[WC] AlPdTi (space group No. 194), (0001) in-plane biaxial strain of -1%: N(E) within ~0.2 eV of EF = 0.778 states/eV per atom
[DFT (PBEsol)] Fe7N2Ni (space group No. 139): ΔEf = -0.09 eV/atom
[SCAN] MgPb2SSe3Sn (space group No. 6): mixing enthalpy with respect to P2/m MgPb2SnS4 and P2/m MgPb2SnSe4 = 1.542 meV per atom
[DFT (PBEsol)] AgGaGeSe4 (space group I-4), -1.2% uniaxial strain along [100] (remark: doubtful): average ε∞ = 9.811, directionally averaged long-wavelength refractive index = 3.132
[DFT (PBEsol)] CdCl2H2O2Sr (space group No. 156): C33 = 48.73 GPa, C44 = 13.37 GPa, Poisson's ratio (Voigt–Reuss–Hill average) = 0.355, longitudinal wave velocity of the polycrystalline aggregate = 3.996 km/s, S-wave velocity of the polycrystalline material = 1.895 km/s, θD from elastic constants = 251.1 K
[DFT (r2SCAN)] Au2In2SSe4Zn (space group No. 8) (remark: doubtful: this method may have relaxed the cell to another structure than the given one): lowest zone-centre optic mode frequency (negative when imaginary) = 27.39 cm-1
[SevenNet-l3i5 (machine-learned potential)] AlAsBiP (space group No. 160): volume = 28.6 Å3/atom
[DFT (PBEsol)] HfZrInAl (space group P4mm): lowest zone-centre optic mode frequency (negative when imaginary) = 91.19 cm-1, phonon contribution to the basal-plane electrical resistivity at 300 K = 16.69 μΩ·cm, e-ph resistivity at 300 K (I ∥ c) = 67.47 μΩ·cm, electron-phonon coupling parameter = 0.467, mean free path le of conduction electrons at 300 K = 5.636 nm
[r²SCAN+D3(BJ)-ATM] kesterite Ag2Se4SiZn: volume = 23.8 Å3/atom
[EAM (force field)] Ta2TiW5 (space group No. 139): B0 = 243 GPa
[rVV10] Au4S4IBr3 (space group P1): ΔEf = -0.25 eV/atom
[hybrid DFT (HSE06)] Cs3RbTe2 (space group P-4m2), -1.5% biaxial strain in the (001) plane: calculated band-gap energy = 2.53 eV
[PBEsol0] Ag2MgSiTe4 (space group No. 121): calculated band-gap energy = 1.97 eV
[hybrid DFT (HSE06)] ordered Hf0.25Zr0.75C (space group No. 65): ΔEf = -1.02 eV/atom
[DFT (PBEsol)] SbRh3 (space group Pm-3m), on the lattice of VRh3: room-temperature resistivity = 11.5 μΩ·cm
[hybrid DFT (HSE06)] F2SeTh (space group No. 59): volume = 17.3 Å3/atom